1. Ta2Se3 (space group No. 12): r2SCAN meta-GGA Fermi-level DOS projected onto Ta 5d orbitals (per eV per Ta atom) 0.58, Fermi-level DOS projected onto Se 4p orbitals (per eV per Se atom) 0.13
2. Ag2BiSnSe4 (space group No. 160): r2SCAN meta-GGA Fermi-level DOS projected onto Ag 4d orbitals (per eV per Ag atom) 0.23, Fermi-level DOS projected onto Bi 6s orbitals (per eV per Bi atom) 0.040, Fermi-level DOS projected onto Bi 6p orbitals (per eV per Bi atom) 0.14, Fermi-level DOS projected onto Sn 5s orbitals (per eV per Sn atom) 0.36, Fermi-level DOS projected onto Sn 5p orbitals (per eV per Sn atom) 0.13, Fermi-level DOS projected onto Se 4p orbitals (per eV per Se atom) 0.56